Computed values

At the DFT-PBEsol level, wurtzite-structure AlN with 12.5% cation-site occupancy by germanium and 4.17% charge-compensating metal-site vacancies (stress-free, one quasi-random Al40Ge6N48 cell, lowest unconstrained path found for polarization reversal in 48 formula units) (remark: not checked against measurements) shows a switching barrier of 81.6 meV per formula unit.

At the DFT-r2SCAN level, C_i at the (111) ESF in cubic Cu (Fm-3m) (remark: not checked against measurements) shows a segregation energy (on the lowest site in the fault, negative if bound) of -0.127 eV and a segregation energy (on the lowest site near the fault, negative if bound) of -0.129 eV.

According to r2SCAN+rVV10, a surface Si atom (bonded to 3 Si, and to O of the adsorbate; 0.3 Å below the adsorbate-free surface's top heavy atom) beside reacted SiMe3(OH) (split into C3H9Si (on Si) and OH (on Si)) on bare Si(100) in the p(2×2) buckled-dimer reconstruction (coverage 0.85 per nm²) (remark: other products may be lower) has a shortest bond length Si-Si of 2.37 Å, a longest bond length Si-Si of 2.41 Å and a bond length Si-O (to the adsorbate) of 1.66 Å.

According to HSE06 ΔSCF on r2SCAN+rVV10 geometries, an F atom (in F5Mo; bonded to Mo; one of 4 alike) of reacted MoF6 (split into F5MoO (with O from the slab, with no bond to the surface) and F (on Al)) on OH-terminated amorphous Al2O3 (7.2 OH nm⁻²) (coverage 0.90 per nm²) (remark: its lab check passed, but had no case like this; one small patch, and a learned potential made the glass; the surface is metastable, as it has a lower form; includes a rearrangement of the slab; other products may be lower) has a core-level F 1s binding energy (from the vacuum level of the adsorbate-free surface, calibrated to one measured line) of 690.53 eV.

According to r2SCAN+rVV10, a short-circuited Mo(110)/Hf0.5Zr0.5O2(001)/Mo(110) capacitor with a polar Pca2_1 film (8 cation planes thick, ordered alloy, bcc Mo strained to fit the film, abrupt single-domain model, polarization counted from cubic fluorite, with Al in place of all the outermost cations and 1/2 O removed for each outermost cation at its top interface, polarized away from the top interface, at the interface that the polarization points away from) (remark: not checked against measurements; the film reconstructed here) has an areal density of contacts from the film's O to the electrode's Mo of 11.4 per nm², a shortest length of contacts from the film's O to the electrode's Mo of 2.06 Å, a mean length of contacts from the film's O to the electrode's Mo of 2.14 Å, an areal density of contacts from the film's Al to the electrode's Mo of 10.1 per nm², a shortest length of contacts from the film's Al to the electrode's Mo of 2.76 Å and a mean length of contacts from the film's Al to the electrode's Mo of 3.04 Å.

At the r2SCAN+rVV10 level, a regular Ga-O bond near the interface of amorphous SiO2 on β-Ga2O3(-201) (0.0 Å into the β-Ga2O3 from interface 1, total charge 0, reaction: Ga-O + H2 → Ga-H + H-O) (remark: one path at one site in one model; the bonds that change differ from those named; not checked against measurements) shows a forward barrier of 0.05 eV, a reverse barrier of 0.99 eV and a reaction energy (final less initial state) of -0.93 eV.

At the DFT-r2SCAN level, an H atom (neighbours Zn at 1.66 Å (which has 4 O), In at 2.01 Å (4 O); nearest O at 2.61 and 2.62 Å) at interstitial H (charge -1; as H on metal; nearest metals Zn at 1.7 Å, In at 2.0 Å, Zn at 2.4 Å, Ga at 3.2 Å and In at 3.2 Å) in amorphous indium gallium zinc oxide with an atomic ratio of In:Ga:Zn = 4:2:3 (remark: such values missed their lab check, which had only other elements; a learned potential made the glass; usually not the lowest form at this charge) shows a quadrupole coupling C_Q of ²H of 0.058 MHz and a field-gradient asymmetry η of 0.11.

At the RPBE//rev-vdW-DF2 level, Ta–ligand bond scission in Ta(CH3CH(CH2)CH3)I4* giving TaI4* + CH3CH(CH2)CH3* over Al-terminated Al3Ta(110) (remark: this method puts whole depositions too far uphill) shows a reaction energy (each species adsorbed separately) of -1.45 eV.